[r2SCAN+rVV10] MgSiF6 (R-3): shear modulus = 12.5 GPa, elastic modulus = 33.3 GPa
[r2SCAN] LaWRu4Ge3 (I4mm): shear modulus = 88.1 GPa, elastic modulus = 226 GPa
[r2SCAN] VMnB8 (P2/m): shear modulus = 258 GPa, elastic modulus = 579 GPa
[r2SCAN+rVV10] Cs2IrO3 (Immm): shear modulus = 20 GPa, elastic modulus = 54 GPa